HfPdPtCu [I-4m2] by r²SCAN => absorption cross section per particle volume (C_abs/V) for a small sphere immersed in water, 400 to 700 nm 11 μm²/μm³, absorption cross section per particle volume (C_abs/V) for a small sphere immersed in water, 700 to 1350 nm 4.4 μm²/μm³
orthorhombic Ga₃PtZr₄ [Pmm2] by r²SCAN => absorption cross section per particle volume (C_abs/V) for a small sphere immersed in water, 400 to 700 nm 17 μm²/μm³, absorption cross section per particle volume (C_abs/V) for a small sphere immersed in water, 700 to 1350 nm 5.9 μm²/μm³
tetragonal AuIr₂Ti₃ [P4/mmm] by r²SCAN => absorption cross section per particle volume (C_abs/V) for a small sphere immersed in water, 400 to 700 nm 11 μm²/μm³, absorption cross section per particle volume (C_abs/V) for a small sphere immersed in water, 700 to 1350 nm 5.0 μm²/μm³
Ag3NpF8 [I4/mmm] by r2SCAN+U => absorption cross section per particle volume (C_abs/V) for a small sphere immersed in water, 400 to 700 nm 1.9 μm²/μm³, absorption cross section per particle volume (C_abs/V) for a small sphere immersed in water, 700 to 1350 nm 1.0 μm²/μm³
rhombohedral PdIr₂Co [R-3m] by r²SCAN => absorption cross section per particle volume (C_abs/V) for a small sphere immersed in water, 400 to 700 nm 10 μm²/μm³, absorption cross section per particle volume (C_abs/V) for a small sphere immersed in water, 700 to 1350 nm 1.9 μm²/μm³
tetragonal Ir₅Nb₄Ti [P4/mmm] by r²SCAN => absorption cross section per particle volume (C_abs/V) for a small sphere immersed in water, 400 to 700 nm 7.8 μm²/μm³, absorption cross section per particle volume (C_abs/V) for a small sphere immersed in water, 700 to 1350 nm 6.0 μm²/μm³
Zr6CoPd2 [P-62m] by r²SCAN => absorption cross section per particle volume (C_abs/V) for a small sphere immersed in water, 400 to 700 nm 15 μm²/μm³, absorption cross section per particle volume (C_abs/V) for a small sphere immersed in water, 700 to 1350 nm 4.4 μm²/μm³
hexagonal InRuLa₃ [P6₃/mmc] by r²SCAN => absorption cross section per particle volume (C_abs/V) for a small sphere immersed in water, 400 to 700 nm 16 μm²/μm³, absorption cross section per particle volume (C_abs/V) for a small sphere immersed in water, 700 to 1350 nm 4.4 μm²/μm³